Crystal & System & Theory & Remark & Result \\
\hline
a free-standing (101) film of 3 cation layers cut from polar orthorhombic (Pca21) ZrO2 & polar axis c, bare, faces named by its polarization as cut & one-shot HSE06 on r²SCAN+rVV10 orbitals and geometries & not checked against measurements; the film left that phase as it relaxed, and what it became depends on the search; the k-mesh can miss a band edge & IP of the P+ surface 7.74 eV; ionization potential of the negatively polarized surface 7.74 eV; electron affinity E_vac − E_C on the side with positive bound polarization charge 2.74 eV; E_ea (negatively polarised face) 2.74 eV; calculated E_g (counting any surface states) 5.00 eV \\
a free-standing (100) film of 6 cation layers cut from polar orthorhombic (Pca21) HfO2 & polar axis c, with 2 HF taken up on each face per 25 Å² cell & one-shot HSE06 on r²SCAN+rVV10 orbitals and geometries & not checked against measurements; sensitive to the arrangement of H; the k-mesh can miss a band edge & ionisation energy (mean of both faces) 8.46 eV; E_ea averaged over the two sides 2.17 eV; calculated E_g (counting any surface states) 6.29 eV \\
slab model of the orthorhombic Pca21 Hf0.5Zr0.5O2 (100) surface (free-standing, 6 cation layers) & polar axis c, Hf and Zr in alternate planes, with 1 NH3 taken up on each face per 26 Å² cell & HSE06 on r²SCAN+rVV10 geometries & not checked against measurements; sensitive to the arrangement of H; the k-mesh can miss a band edge & IP of the P+ surface 6.41 eV; ionization potential of the negatively polarized surface 6.64 eV; electron affinity E_vac − E_C on the side with positive bound polarization charge 1.61 eV; E_ea (negatively polarised face) 1.85 eV; calculated E_g (counting any surface states) 4.80 eV \\